Compound & Symmetry & System & Method & net magnetic moment μ [μB/atom] \\
\hline
Ti$_{4}$Cu$_{5}$Ag & Cmmm, No. 65 & - & PBEsol & 0.17 \\
Fe$_{4}$Co$_{3}$PtNi$_{2}$ & P4mm, No. 99 & - & r2SCAN & 1.94 \\
NiFe & - & (110) thin film, ~10 Å slab cut parallel to {110} of the cubic parent structure, with Co occupying the outermost Fe sites & HSE06 & 1.87 \\
CoFe & - & (110) thin film, approximately 8 Å thick & WC & 2.21 \\